DFT results

compound & symmetry & method & vibrational free energy F_vib at T = 50 K [meV per atom] & vibrational free energy F_vib at T = 100 K [meV per atom] & vibrational free energy F_vib at T = 200 K [meV per atom] & vibrational free energy F_vib at T = 298 K [meV per atom] & vibrational free energy F_vib at T = 600 K [meV per atom] & vibrational free energy F_vib at T = 1000 K [meV per atom] \\
\hline
Cs2NaVF6 & C2/m & r2SCAN+U & 40 & 36 & 18 & -10 & -136 & -361 \\
Ag2Sc2HfS6 & P-31m & r2SCAN & 34 & 30 & 11 & -19 & -152 & -387 \\